Simulation summary

C₆H₈N₃O₅Re in P1̄, No. 2
functional: r2SCAN+D3(BJ)
bulk modulus B0: 14 GPa

C10H8BrNO2S in P-1
functional: SevenNet-0+D3(BJ) (machine-learned potential)
remark: doubtful: it relaxed to a cell whose proportions differ from the given one's by over 8%
bulk modulus B0: 9 GPa

MgNi2 in Fd-3m
functional: LDA
bulk modulus B0: 150 GPa

intermetallic La₄Pd₅In in P4/mmm, No. 123
functional: SevenNet-l3i5 (machine-learned potential)
bulk modulus B0: 69 GPa